{"compound": "pristine ruthenium (0001) substrate", "system": "surface Ru atom (bonded to 9 Ru, and to S of the adsorbate; level with the adsorbate-free surface's top heavy atom; one of 2 alike) beside intact adsorbed PhSH, adsorbate coverage of 0.99 per nm²", "method": "r2SCAN on r2SCAN+rVV10 geometries", "remark": "at best metastable, as a reacted form is lower", "ground-state q_Bader(Ru) [e]": 0.02, "final-state partial charge on Ru from Bader analysis, including the charge of the core hole [e]": -0.26}
{"compound": "clean RuAl(110) surface", "system": "surface Ru atom (bonded to 6 Al and 4 Ru, and to C of the adsorbate; 0.1 Å above the adsorbate-free surface's top heavy atom; one of 2 alike) beside reacted tricarbonyl(2,3-dimethylbutadiene)ruthenium (split into C8H10O2Ru (on Al and Ru) and CO (on Ru)), adsorbate coverage of 1.00 per nm²", "method": "r2SCAN on r2SCAN+rVV10 geometries", "remark": "other products may be lower", "ground-state q_Bader(Ru) [e]": -1.46, "final-state partial charge on Ru from Bader analysis, including the charge of the core hole [e]": -1.35, "highest minus lowest initial-state Ru 3d5/2 core-level shift (CLS) among like atoms [eV]": 0.17}